Simulation summary

Within B2GP-PLYP-D3(BJ)//ωB97X-D3(BJ), the gas-phase dissociative electron attachment e⁻ + Cu(NH2)(acac) → Cu(NH2)⁻ + acac (acac: acetylacetonato) (remark: not checked against measurements) is found to have a minimum energy thermochemically required for the reaction at 0 K of 1.99 eV. Within collision-limit rate theory on PW6B95-D3(BJ)//ωB97X-D3(BJ), the gas-phase exchange reaction of (TMEDA)NiCl$_2$ with AlH(CH$_3$)$_2$ yielding (TMEDA)NiHCl and Al(CH$_3$)$_2$Cl (tmeda: tetramethylethylenediamine) (remark: not checked against measurements; no saddle was found, and the real rate may be far lower; a ground state's spin is unsure) is found to have an upper bound on log10(k$_∞$/cm³ molecule⁻¹ s⁻¹) at 100 °C of -9.6, an upper bound on log10(k$_∞$/cm³ molecule⁻¹ s⁻¹) at 200 °C of -9.5, an upper bound on log10(k$_∞$/cm³ molecule⁻¹ s⁻¹) at 300 °C of -9.5 and an upper bound on log10(k$_∞$/cm³ molecule⁻¹ s⁻¹) at 400 °C of -9.5. Within B2GP-PLYP-D3(BJ)//ωB97X-D3(BJ), the gas-phase ion-pair formation e⁻ + Rh(chd) → Rh⁻ + chd⁺ + e⁻ (chd: 1,3-cyclohexadiene) (remark: not checked against measurements; an atom's spin-orbit lowering may be too small) is found to have a minimum energy thermochemically required for the reaction at 0 K of 9.19 eV. yttrium substituting for aluminum at the 180-degree domain wall on (10$\bar{1}$0) in wurtzite AlN (zigzag inversion domain boundary IDB*, +4% biaxial strain in the basal plane, charge state 0, one defect per 94 Å² of wall area, wall kept planar as it moves) was studied in HSE06 on r²SCAN+rVV10 geometries (remark: not checked against measurements), where its energy barrier for the DW to step through the point defect, easy direction of motion equals 1.946 eV, its activation energy for the domain wall to step through the defect (harder direction) equals 2.167 eV, its largest overall uphill energy for the domain wall to get past the defect, easier of the two directions equals 2.173 eV, its maximum cumulative energy rise as the domain wall passes the defect, harder direction equals 2.181 eV and its pristine-wall migration barrier for the same area of wall equals 1.975 eV. Within PBE0-D3(BJ)//ωB97X-D3(BJ), the gas-phase dissociative electron attachment e⁻ + n-C3F7I → CF3CFCF2I⁻ (as loosely held pieces) + F (parent molecule: heptafluoro-1-iodopropane) (remark: not checked against measurements) is found to have a minimum energy thermochemically required for the reaction at 0 K of 1.31 eV. Ge DB with Ge_2O backbonding near the Al$_2$O$_3$/Ge(001) interface (0.3 Å into the Ge from interface 2, the lower (001) face of Ge against Al2O3, total charge 0, reaction: Ge• + HF → Ge-F + H) was studied in HSE06 (remark: one path at one site in one model; the released atom ends up bonded, not free; the start is hardly a minimum; not checked against measurements), where its E$_a$ (forward) equals 0.00 eV and its energy of reaction (final minus initial state) equals -0.21 eV. (Sc, F)-codoped Pbcn ZrO$_2$ with 6.25% of the cations replaced by Sc and 3.12% of the anions by F (zero stress, one Zr$_{30}$Sc$_2$O$_{62}$F$_2$ special quasirandom structure (SQS)) was studied in r²SCAN (remark: not checked against measurements), where its ΔE vs. Pca2_1 equals 76.4 meV per formula unit. Within r²SCAN, a Ge dopant on a N site (GeN) in wurtzite gallium nitride (total magnetization (μB): 3 for q = +2, 2 for q = +1, metastable minimum for q = +1) (remark: this method missed its lab check) is found to have a (2+/+) double donor level above the valence band of 0.33 eV and a (2+/+) double donor level below the conduction band of 2.03 eV. the aqueous conversion of [Co(C2H3O2)(H2O)5]²⁺ (octahedral, singlet, ligand bound by 1 carboxyl O) to [Co(C2H3O2)(H2O)4]²⁺ (octahedral, singlet, ligand bound by 2 carboxyl O) (balanced by liquid water; ligand, in any protonation state: acetate) was studied in ωB97M-V/SMD//B3LYP-D4 with no outer waters (remark: not checked against measurements), where its ΔG°(25 °C) equals 8.8 kJ mol⁻¹. Within HSE06-D3(BJ)//r²SCAN+rVV10, the ligand transfer Cl* + Hacac → acac* + HCl, which hands acac to a top Hf atom (originally bonded to 4 O and 3 Cl) on chlorinated monoclinic HfO$_2$($\bar{1}$11) surface at a Cl coverage of 9.2 nm⁻² (1.31 nm² supercell) (remark: r2SCAN+rVV10 missed its lab check on barriers; a higher saddle may lie on the way; a lower path may exist; includes the strain of a crowded layer) is found to have an E(TS) − E(adsorbed state) of 1.39 eV, an energy of the transition state relative to the isolated reactants of 0.78 eV and a largest cumulative energy rise from any state to a later one on the reaction and desorption pathway of 1.39 eV. BN (P63/mmc) (layered hexagonal structure, in tension along [0001], other stresses relaxed) was studied in r²SCAN+rVV10, where its lateral strain normal to both the tensile axis and [2$\bar{1}$$\bar{1}$0] at 1% elongation equals 0.0 %, its lateral strain normal to both the tensile axis and [2$\bar{1}$$\bar{1}$0] at 2.5% elongation equals 0.0 %, its lateral strain normal to both the tensile axis and [2$\bar{1}$$\bar{1}$0] at 5% elongation equals 0.0 %, its lateral strain normal to both the tensile axis and [2$\bar{1}$$\bar{1}$0] at 7.5% elongation equals 0.0 %, its lateral strain normal to both the tensile axis and [2$\bar{1}$$\bar{1}$0] at 10% elongation equals 0.0 % and its lateral strain normal to both the tensile axis and [2$\bar{1}$$\bar{1}$0] at 12.5% elongation equals 0.0 %. The reaction RuO4 → RuO3* + O* at a full inhibitor layer of butanoic acid (bound by nPrCOOH → C4H7O2* + ½ H2; 6.1 per nm²), less one molecule per cell, on clean Cu(111) surface (cell footprint 1.48 nm², gas pressure set to 10 Pa) was studied in transition-state theory on r²SCAN+rVV10 (remark: not checked against measurements; from a constrained structure, not a true saddle; the adsorbed precursor is ionized, so this holds only at about one per cell; the inhibitors move aside, over an unknown barrier; the rate leaves out the wait in a deeper state, so may be far too fast; the top may be a constrained point on the way into the layer; with estimated vibrations), where its log10 of the net rate per site in s⁻¹ at 150 °C, ignoring competing reactions equals 4.3, its log10 of the net rate per site in s⁻¹ at 250 °C, ignoring competing reactions equals 4.3 and its log10 of the net rate per site in s⁻¹ at 350 °C, ignoring competing reactions equals 4.2. A P dopant on an O site (PO) in magnesium oxide (MgO) (Fm$\bar{3}$m) (most stable geometry for each charge state) was studied in HSE06 (remark: not checked against measurements), where its (0/-) acceptor level above the valence band equals 3.14 eV, its pressure coefficient of the (0/-1) charge transition level with respect to the valence band edge equals 26 meV/GPa and its pressure coefficient of E$_C$ − ε(0/-1) equals 39 meV/GPa. Within transition-state theory on r²SCAN+rVV10, a single Ni adatom on bare NiSi(010), in the setting Pnma, whose b is the shortest axis (remark: this method missed its lab check on barriers; the thin slab distorts; the surface is metastable, as it has a lower form) is found to have a single-path hopping rate in the most favourable direction at 25 °C of 1.7e-09 s⁻¹, a single-path hopping rate in the most favourable direction at 100 °C of 3.7e-05 s⁻¹, a single-path hopping rate in the most favourable direction at 250 °C of 3.2 s⁻¹ and a single-path hopping rate in the most favourable direction at 400 °C of 1700 s⁻¹. Hf$_4$Al$_3$ (P6/mmm) was studied in r²SCAN + Boltzmann transport with electron-phonon scattering (remark: this method missed its lab check), where its a-axis phonon-limited resistivity at 295 K equals 31.8 μΩ·cm, its phonon-limited electrical resistivity along c at 295 K equals 12.4 μΩ·cm, its electron-phonon resistivity ρ$_e$-ph at 295 K (inverse of the orientationally averaged conductivity) equals 20.9 μΩ·cm and its electron mean free path λ at 295 K, from the ρλ product and the phonon-limited resistivity equals 10.6 nm. L12 Cu3Au (Pm-3m) ((001) top surface, current in that plane and perpendicular to [100], single crystal with fully diffuse surfaces) was studied in r²SCAN + a Boltzmann size-effect model (remark: not checked against measurements; its bulk resistivity comes from a calculation that missed its lab check), where its 295 K resistivity of a 5 nm-thick film equals 9.14 μΩ·cm, its 295 K resistivity of a 10 nm-thick film equals 6.66 μΩ·cm and its 295 K resistivity of a 20 nm-thick film equals 5.05 μΩ·cm.